DFT results

crystal & space group & method & result \\
\hline
Sr3MgIrO6 & R-3c, no. 167 & HSE06 & electron effective mass along the lightest direction 8.1 mₑ; electron effective mass along the heaviest direction 8.6 mₑ; conduction-band density-of-states effective mass 5.9 mₑ; Nc at 300 K 3.6e+20 cm^-3; effective mass of holes 2.3 mₑ; hole effective mass along the lightest direction 1.3 mₑ \\
Ag2CuAsSe4 & I-4, no. 82 & HSE06 + SOC & electron effective mass along the lightest direction 0.068 mₑ; electron effective mass along the heaviest direction 0.094 mₑ; conduction-band density-of-states effective mass 0.074 mₑ; Nc at 300 K 5e+17 cm^-3; effective mass of holes 0.39 mₑ; hole effective mass along the lightest direction 0.27 mₑ \\
Cs2KRh(CN)6 & P21/c, no. 14 & HSE06 + SOC & electron effective mass along the lightest direction 11 mₑ; electron effective mass along the heaviest direction 41 mₑ; conduction-band density-of-states effective mass 14 mₑ; Nc at 300 K 1.3e+21 cm^-3; hole effective mass along the lightest direction 44 mₑ; hole density-of-states effective mass 19 mₑ \\
AgCuHgSnSe4 & I-4, no. 82 & HSE06 + SOC & electron effective mass along the lightest direction 0.047 mₑ; electron effective mass along the heaviest direction 0.075 mₑ; conduction-band density-of-states effective mass 0.045 mₑ; Nc at 300 K 2.4e+17 cm^-3; effective mass of holes 0.51 mₑ; hole effective mass along the lightest direction 0.44 mₑ \\